- melt-quenched amorphous Si<sub>0.38</sub>Te<sub>0.57</sub>Se<sub>0.05</sub>: r2SCAN with HSE06's shift (remark: a learned potential made the glass) index of refraction at 1550 nm 2.940
- melt-quenched amorphous Ge<sub>0.46</sub>As<sub>0.11</sub>Se<sub>0.31</sub>S<sub>0.12</sub>: r2SCAN with HSE06's shift (remark: a learned potential made the glass) index of refraction at 1550 nm 3.635
- melt-quenched amorphous Ge<sub>0.27</sub>Sb<sub>0.19</sub>Se<sub>0.54</sub>: r2SCAN with HSE06's shift (remark: a learned potential made the glass) index of refraction at 1550 nm 3.403
- melt-quenched amorphous Ge<sub>0.13</sub>As<sub>0.37</sub>Sb<sub>0.08</sub>Te<sub>0.42</sub>: r2SCAN with HSE06's shift (remark: a learned potential made the glass) index of refraction at 1550 nm 4.595
- melt-quenched amorphous Si<sub>0.24</sub>Sb<sub>0.17</sub>Se<sub>0.59</sub>: r2SCAN with HSE06's shift (remark: a learned potential made the glass) index of refraction at 1550 nm 2.469
- melt-quenched amorphous Ge<sub>0.33</sub>Sb<sub>0.3</sub>Se<sub>0.37</sub>: r2SCAN with HSE06's shift (remark: a learned potential made the glass) index of refraction at 1550 nm 4.280
- melt-quenched amorphous Ge<sub>0.44</sub>Si<sub>0.23</sub>Te<sub>0.2</sub>Se<sub>0.13</sub>: r2SCAN with HSE06's shift (remark: a learned potential made the glass) index of refraction at 1550 nm 4.174
- melt-quenched amorphous As<sub>0.16</sub>Te<sub>0.84</sub>: r2SCAN with HSE06's shift (remark: a learned potential made the glass) index of refraction at 1550 nm 4.672
- melt-quenched amorphous Ge<sub>0.14</sub>Sb<sub>0.36</sub>Te<sub>0.5</sub>: r2SCAN with HSE06's shift (remark: a learned potential made the glass) index of refraction at 1550 nm 5.071
- melt-quenched amorphous Ge<sub>0.13</sub>Sb<sub>0.09</sub>Te<sub>0.78</sub>: r2SCAN with HSE06's shift (remark: a learned potential made the glass) index of refraction at 1550 nm 4.895
- melt-quenched amorphous In<sub>0.2</sub>Ge<sub>0.08</sub>Te<sub>0.72</sub>: r2SCAN with HSE06's shift (remark: a learned potential made the glass) index of refraction at 1550 nm 4.004
- melt-quenched amorphous Ge<sub>0.07</sub>Se<sub>0.43</sub>S<sub>0.5</sub>: r2SCAN with HSE06's shift (remark: a learned potential made the glass) index of refraction at 1550 nm 2.254